{"formula": "non-crystalline Al₂O₃ with 7.2 surface OH groups per square nanometer", "case": "reaction Mo(CO)6 → Mo(CO)5* + CO at a full inhibitor layer of hexafluoroacetylacetone (enol) (bound by Hhfac + OH* → C5HO2F6* + H2O; 2.7 per nm²), less one molecule per cell,, 10 Pa gas pressure, 1.11 nm² cell", "xc": "transition-state theory on HSE06-D3(BJ)//r2SCAN+rVV10", "remark": "not checked against measurements; an unconfirmed saddle; one patch of a glass that a learned potential made; the slab has a lower form; with estimated vibrations", "base-10 logarithm of the unimolecular rate constant from the adsorbed state in s⁻¹ at 250 °C": -7.6}
{"formula": "non-crystalline SiO₂ with 4.1 surface OH groups per square nanometer", "case": "reaction O-H* + Ru(EtCp)2 → O-Ru(EtCp)* + EtCpH (Ru(EtCp)2 = bis(ethylcyclopentadienyl)ruthenium) at a full inhibitor layer of butylphosphonic acid (bound by BuPO3H2 + OH* → PC4H10O3* + H2O; 3.4 per nm²), 10 Pa gas pressure, 1.45 nm² cell", "xc": "transition-state theory on rev-vdW-DF2//r2SCAN+rVV10", "remark": "not checked against measurements; from a constrained structure, not a true saddle; one patch of a glass that a learned potential made; the slab has a lower form; with estimated vibrations", "base-10 logarithm of the unimolecular rate constant from the adsorbed state in s⁻¹ at 250 °C": -64.3}
{"formula": "non-crystalline HfO₂ with 6.7 surface OH groups per square nanometer", "case": "reaction O-H* + HfCp2Cl2 → O-Hf(C5H5)Cl2* + CpH (HfCp2Cl2 = dichlorobis(cyclopentadienyl)hafnium) at a full inhibitor layer of bis(dimethylamino)dimethylsilane (bound by SiMe2(NMe2)2 + H* → SiC4H12N* + C2H7N; 1.7 per nm²), 10 Pa gas pressure, 1.19 nm² cell", "xc": "transition-state theory on rev-vdW-DF2//r2SCAN+rVV10", "remark": "not checked against measurements; from a constrained structure, not a true saddle; one patch of a glass that a learned potential made; with estimated vibrations", "base-10 logarithm of the unimolecular rate constant from the adsorbed state in s⁻¹ at 250 °C": -13.3}
{"formula": "non-crystalline Si₃N₄ with 4.3 surface NH₂ and 4.3 surface NH per square nanometer", "case": "reaction N-H* + MoO2Cl2 → N-MoO2Cl* + HCl at a full inhibitor layer of acetylacetone (enol) (bound by Hacac + NH2* → C5H7O2* + NH3; 3.4 per nm²), 10 Pa gas pressure, 1.16 nm² cell", "xc": "transition-state theory on HSE06-D3(BJ)//r2SCAN+rVV10", "remark": "not checked against measurements; from a constrained structure, not a true saddle; its edge-sharing tetrahedra may be unusually reactive; one patch of a glass that a learned potential made; the slab has a lower form; with estimated vibrations", "base-10 logarithm of the unimolecular rate constant from the adsorbed state in s⁻¹ at 400 °C": -16.1}